Computed values

tetragonal GaZn4Ba5 (P4/mmm) was studied in r²SCAN, where its ε2 at 3 eV excluding the intraband (Drude) term equals 3.6 and its ε2 at 5 eV excluding the intraband (Drude) term equals 3.0.
Within r2SCAN+rVV10, Sc3BiSb2 (Immm) is found to have a CIELAB lightness L* of 73, an a* (CIELAB colour) of 1, a colour coordinate b* of 0.00 and a CIELAB chroma of 1.
CuNi3S8 (R-3) was studied in r²SCAN, where its elastic constant C15 equals 1.5 GPa.
Within r²SCAN, tetragonal BiSc2 (P4/nmm) is found to have an unscreened Drude plasma energy of 2.82 eV, a lowest bare plasma energy over all polarisations of 1.63 eV, a first (lowest) plasmon energy of 14.19 eV, a total solar absorptance of an opaque surface of 55 %, a luminous transmittance T_lum for a 10 nm thin film of 39 % and a hyperbolic window width of 0.00 eV.
Within r²SCAN, orthorhombic VRaS3 (Cmc2_1) is found to have a shortest V–S distance of 2.15 Å and a shortest Ra–S distance of 3.33 Å.
orthorhombic Al6Cu6Zr (Immm) was studied in r²SCAN, where its hyperbolic window width equals 0.00 eV and its average interband ε₂ between 800 and 2500 nm equals 34.
Ti2GeC (R-3m) was studied in r²SCAN, where its small-sphere absorption in water over the 400–700 nm range equals 12 μm²/μm³ and its small-sphere absorption in water over the 700–1350 nm range equals 6.1 μm²/μm³.
Within r²SCAN, tetragonal In2AuIrMg2Li2 (P-4m2) is found to have a reflectance trough wavelength of 430 nm and a reflectivity at the dip wavelength of 31 %.